Simulation summary

HSE predicts that a Sn atom occupying an In lattice site next to a C atom occupying an O lattice site in c-In2O3 (remark: C_O–Sn_In(+7) has rearranged away from the named sites; C_O–Sn_In(+7) may not be converged; C_O(+6) may not be converged) has a binding energy (positive if they attract) (Fermi level at the host's own trapped hole's level) of -2.36 eV. r²SCAN gives the Sc2Co12P7 (11-20) surface (P-6) (terminated by Co over Sc2P, Co and P) a work function of 3.66 eV. r²SCAN gives the (20-1) surface of Ag2Al2TeS3 (C2) (ending in S over Al, from the bulk band edges) an electron affinity of 4.06 eV. r2SCAN with HSE06 band edges predicts that Au vacancy in BaSr4Au2O8 (I4/mmm) (in the growth that favours it most) has a formation energy with Fermi level at valence band top (charge +3) of 2.02 eV, a formation energy with Fermi level at valence band top (charge +2) of 2.23 eV, a formation energy with Fermi level at valence band top (charge +1) of 3.50 eV, a formation energy with Fermi level at valence band top (charge 0) of 4.34 eV, a formation energy with Fermi level at valence band top (charge -1) of 5.86 eV and a formation energy with Fermi level at valence band top (charge -2) of 7.45 eV. DD-RSH-CAM predicts that a Cs interstitial in CsOH·3H2O (P21/c) has a transition level above valence band (+1/0) of 9.41 eV and a transition level below conduction band (+1/0) of 0.12 eV. r²SCAN gives the ordered YMg0.25Zn0.75 (010) surface (Pmmm) (terminated by Y2MgZn over Y2Zn2) a work function of 3.66 eV. r2SCAN+rVV10 with HSE06 band edges gives a Mo atom occupying a vanadium lattice site in Cu6NbVTe8 (P-42m) (remark: further charges may be stable) a unpaired electrons (charge +1) of 0.00 and a unpaired electrons (charge 0) of 1. r2SCAN+rVV10 with HSE06 band edges gives a C atom occupying an As lattice site in SrLaAsSe (R3m) (at the defect's most favorable μ limit) a formation energy with Fermi level at valence band top (charge 0) of 1.81 eV and a formation energy with Fermi level at valence band top (charge -1) of 2.49 eV.